Calculated properties

Rb2Al3 (space group I4/mmm) by TM (remark: doubtful: the gap is so narrow that the bands may be crossed or inverted) => calculated energy gap 0.1 eV
Zr<sub>2</sub>MoRh (space group P4/mmm), neutral missing Rh atom, 32-site supercell by HSE06 => DOS within ~0.4 eV of E<sub>F</sub> 0.664 states/eV per atom
ZrHf<sub>2</sub>Se<sub>5</sub>S (space group Cm) by r²SCAN+D3(BJ) => B<sub>0</sub> 35 GPa
BiGaO3 (space group P21/c), (001) surface, 7.5 Å film by r²SCAN+rVV10 => CBM depth below vacuum 2.5 eV
Mn<sub>6</sub>N (space group C2/m), neutral interstitial C, 28-site supercell by r2SCAN => maximum displacement of a host atom from its unrelaxed position 0.138 angstrom
BaIrGe (space group P2<sub>1</sub>3), substitutional Ca on the Ba site, sublattice concentration 1/8 by optPBE-vdW => DOS within ~0.4 eV of E<sub>F</sub> 0.584 states/eV per atom
Zr<sub>3</sub>GeO<sub>8</sub> (space group P-43m) by HSE06 (remark: doubtful) => hole effective mass m<sub>h</sub>* harmonically averaged over directions 2.796 m_0
Sc<sub>2</sub>S<sub>3</sub>(010) surface (space group Fddd), 10.3 Å thin film by HISS (remark: doubtful: it includes the strain energy of another functional's geometry) => surface energy σ 0.5 J/m^2